Computed values

With DD-PBE0 on HSE06 geometries, we obtain for the Cu-N pair (Cu(Zn)–N(O)) in ZnO (charge +3, spin 1/2, about Cs symmetry, nucleus: Zn with 3 O at 1.91 Å, 3.16 Å from the atom with the most spin, mean of 2 alike) (remark: may be spin-contaminated) a ⁶⁷Zn electric quadrupole coupling e²qQ/h of 53.3 MHz and a net unpaired spin inside the atomic Voronoi polyhedron of 0.012 electrons.

Calculations on Li on Ga's site next to Zn on Ga's site in wurtzite GaN (P63mc) (charge -1, spin 1, about Cs symmetry, nucleus: Zn with 4 N at 2.00 to 2.03 Å, part of the defect, 3.29 Å from the atom with the most spin) with HSE06 yield a ⁶⁷Zn electric quadrupole coupling e²qQ/h of 12.2 MHz, an asymmetry parameter η of 0.80, a net unpaired spin inside the atomic Voronoi polyhedron of 0.018 electrons, a s-projected spin magnetization within the atom's PAW sphere of -0.006 electrons and a d-projected spin magnetization within the atom's PAW sphere of 0.026 electrons.